Simulation summary

r2SCAN on r2SCAN+rVV10 geometries run on dehydrated a-SiO₂ (strained, exposed Si sites, 1.4 free OH nm⁻²), surface O atom (bonded to Si, and to Zr of the adsorbate; 0.4 Å below the adsorbate-free surface's top heavy atom) beside reacted Zr(NEtMe)4 (split into C9H24N3Zr (on O and Si) and C3H8N (on Si)), adsorbed at an areal density of 0.69/nm² (remark: one small patch, and a learned potential made the glass; the surface is metastable, as it has a lower form; other products may be lower) finished: net Bader charge of the oxygen atom in the ground state = -1.50 e, Bader charge of O with the core hole (hole charge included) = -0.87 e
r2SCAN meta-GGA run on β-Ga₂O₃ in C2/m, antimony-for-gallium substitution (Sb(Ga)), charge +2, on the Ga site with 6 O at 1.94 to 2.07 Å, atom: O with 2 Ga at 1.89 to 2.03 Å and 1 Sb at 1.97 Å, 2.0 Å from the defect finished: net Bader charge on O in the ground state = -1.28 e, Bader charge difference Δq of O (defective minus pristine crystal) = 0.02 e
r2SCAN on r2SCAN+rVV10 geometries run on amorphous Al₂O₃ surface at a coverage of 7.2 OH per nm², surface O atom (bonded to 3 Al; 3.0 Å below the adsorbate-free surface's top heavy atom) beside reacted SiMeCl3 (split into CH3Cl2Si (on O) and Cl (with no bond to the surface)), adsorbed at an areal density of 0.90/nm² (remark: one small patch, and a learned potential made the glass; the surface is metastable, as it has a lower form; other products may be lower) finished: net Bader charge of the oxygen atom in the ground state = -1.66 e, Bader charge of O with the core hole (hole charge included) = -0.93 e
r2SCAN on r2SCAN+rVV10 geometries run on clean m-HfO₂(1̄11), surface O atom (bonded to O and 2 Hf; 1.5 Å below the adsorbate-free surface's top heavy atom; one of 2 alike) beside reacted XeF2 (split into Xe (on Hf) and 2 × F (on Hf)), adsorbed at an areal density of 0.76/nm² (remark: other products may be lower) finished: net Bader charge of the oxygen atom in the ground state = -0.70 e, range of initial-state O 1s core-level shifts among like atoms (max − min) = 0.16 eV
r2SCAN meta-GGA run on tetragonal CuAl₂ in I4/mcm, oxygen trapped by the copper vacancy, nearest neighbors of O: 4 Al finished: Bader charge on O = -1.84 e, oxygen atomic volume V from Bader partitioning = 13.6 Å³
r2SCAN on r2SCAN+rVV10 geometries run on amorphous InGaZnO₄ surface at a coverage of 6.9 OH per nm², O atom (bonded to O, and to Ga of the surface) of intact adsorbed O3, adsorbed at an areal density of 0.86/nm² (remark: one small patch, and a learned potential made the glass; the surface is metastable, as it has a lower form; a bond of the surface opens) finished: net Bader charge of the oxygen atom in the ground state = -0.59 e, Bader charge of O with the core hole (hole charge included) = -0.33 e, ΔN_Bader of the adsorbate (core-hole state minus ground state, overestimates charge transfer) = 0.41
r2SCAN on r2SCAN+rVV10 geometries run on Si(100)-(2×1):H,OH with one of each on every dimer and all OH along the same edge of the row, surface O atom (bonded to H and Si, and to In of the adsorbate; donating an H bond to O; level with the adsorbate-free surface's top heavy atom) beside intact adsorbed InMe3, adsorbed at an areal density of 0.85/nm² finished: net Bader charge of the oxygen atom in the ground state = -1.49 e, Bader charge of O with the core hole (hole charge included) = -0.92 e
r2SCAN meta-GGA run on monoclinic ZrO2(010) between TiN(001) electrodes with 5.5 more O per nm², O atom (bonded to 3 Zr at 2.08 to 2.24 Å and 1 La at 2.34 Å; bonded to the added La; 4.6 Å into the monoclinic ZrO2(010) from the electrode's outer plane) at La on Zr's site (2.8 Å into the monoclinic ZrO2(010) from the electrode's outer plane) in a stack (remark: one small model of the interface; includes a wider rearrangement of the stack) finished: ground-state net Bader charge on the oxygen atom = -1.34 e, screening charge (electrons gained) on the core-hole atom in bands within roughly 1 eV of E_F = 0.00
r2SCAN on r2SCAN+rVV10 geometries run on TiN(111), with a full layer of O in the places of the next N, and H on one O in three, O atom (bonded to 3 Ti of the surface) of reacted O3 (split into O (on Ti) and O2 (on Ti)), coverage 1.08 per nm² (remark: an idealized termination; other products may be lower) finished: net Bader charge of the oxygen atom in the ground state = -1.23 e, Bader charge of O with the core hole (hole charge included) = -0.79 e, ΔN_Bader of the adsorbate (core-hole state minus ground state, overestimates charge transfer) = 0.58
r2SCAN meta-GGA run on amorphous HfO2 between TiN(001) electrodes with 5.2 more O per nm², O atom (bonded to 1 Ti at 1.73 Å and 1 Hf at 2.22 Å with an angle of 134°; 2.1 Å into the amorphous HfO2 from the electrode's outer plane) in a stack (remark: one small model of the interface; the stack has a lower, rebuilt form) finished: ground-state net Bader charge on the oxygen atom = -1.10 e, screening charge (electrons gained) on the core-hole atom in bands within roughly 1 eV of E_F = 0.00
r2SCAN meta-GGA run on HfZrO4 in Pc, Al on Zr's site next to a vacancy of O, polar orthorhombic phase, Hf and Zr in alternate (001) planes, charge +1, on the O site with 2 Zr at 2.04 to 2.16 Å and 1 Hf at 2.13 Å finished: O Bader charge (one atom, 3.7 Å from the defect center) = -1.33 e, Hf Bader charge (one atom, 3.9 Å from the defect center) = 2.65 e, O Bader charge (one atom, 4.9 Å from the defect center) = -1.33 e, mean Bader charge on 2 O atoms at 5.1 Å from the defect centre = -1.33 e, Hf Bader charge (one atom, 5.6 Å from the defect center) = 2.66 e
r2SCAN meta-GGA run on monoclinic ZrO2 in P21/c, Ge on Zr's site next to interstitial O, charge -2, on the O site with 3 Zr at 2.05 to 2.16 Å, atom: O with 3 Zr at 2.04 to 2.28 Å and 4 O at 2.42 to 2.61 Å, part of the defect finished: net Bader charge on O in the ground state = -1.27 e
r2SCAN on r2SCAN+rVV10 geometries run on pristine Ru(0001), O atom (bonded to C and Hf) of intact adsorbed Hf(OMe)4, adsorbed at an areal density of 0.99/nm² finished: net Bader charge of the oxygen atom in the ground state = -1.23 e
r2SCAN meta-GGA run on ZnO, gallium-magnesium pair (Ga(Zn)–Mg(Zn)), in the q = +1 charge state finished: O Bader charge (one atom, 4.6 Å from the defect center) = -1.27 e, mean Bader charge on 2 Zn atoms at 4.6 Å from the defect centre = 1.27 e
r2SCAN meta-GGA run on amorphous Al2O3 between TaN(001) electrodes with 4.8 more O per nm², O atom (bonded to 2 Al at 1.72 to 1.74 Å with an angle of 123°; 4.3 Å into the amorphous Al2O3 from the electrode's outer plane) in a stack (remark: one small model of the interface; the stack has a lower, rebuilt form) finished: ground-state net Bader charge on the oxygen atom = -1.68 e, screening charge (electrons gained) on the core-hole atom in bands within roughly 1 eV of E_F = 0.00
r2SCAN meta-GGA run on bixbyite In₂O₃, tungsten-oxygen pair (W(In)–Oᵢ), charge +3, on the In site with 6 O at 2.13 to 2.23 Å, atom: O with 1 O at 1.47 Å, 1 W at 2.02 Å and 1 In at 2.23 Å, part of the defect finished: net Bader charge on O in the ground state = -0.61 e, Bader charge difference Δq of O (defective minus pristine crystal) = 0.68 e